DFT results

r²SCAN gives the (310) surface plane of rutile SnO2 (P42/mnm, #136) a surface energy of 1.64 J/m².
r²SCAN predicts that the (101) surface plane of Al2Au7Li (I4/mmm, #139) has a surface energy of 0.95 J/m².
r²SCAN predicts that the (100) surface of ScNiSn (Pnma) (no spin) has a surface energy of 1.43 J/m².
r2SCAN+rVV10 gives the (001) surface plane of InO2H (Pmn21, #31) (remark: may be polar) a surface energy of 1.13 J/m².
r²SCAN predicts that the (20-3) surface plane of Zn2Zr4O (C2/m, #12) has a surface energy of 1.74 J/m².
r²SCAN predicts that the (10-11) surface plane of Nb2NiSr3O9 (P-3m1, #164) has a surface energy of 1.19 J/m².
r²SCAN gives the (112) surface plane of Al2CdAu7 (I4/mmm, #139) a surface energy of 0.84 J/m².
r²SCAN predicts that the (350) surface plane of Bi2PdCs2 (Cmcm, #63) has a surface energy of 0.19 J/m².